First-principles data

compound	system	method	result
β-silicon nitride	Mg_Si-Si_N associate, charge 0, spin 1/2, on the N site with 3 Si at a mean 1.73 Å, about Cs symmetry	DD-PBE0 on HSE06 geometries	net spin on all the Mg atoms 0.13 electrons; net spin on all the N atoms 0.28 electrons; net spin on all the Si atoms 0.59 electrons
magnesium oxide (MgO)	point defect Pd_Mg, charge 0, spin 1, about Oh symmetry	DD-PBE0 on HSE06 geometries	net spin on all the Mg atoms 0.01 electrons; net spin on all the O atoms 0.59 electrons; net spin on all the Pd atoms 1.41 electrons